DFT results

tetragonal LiAgGa2Te4 in I-42m | r2SCAN+rVV10 | total magnetic moment per atom 0.00 μB per atom
orthorhombic Mg2ZnV2O8 in Cmce | HSE06 | total magnetic moment per atom 0.00 μB per atom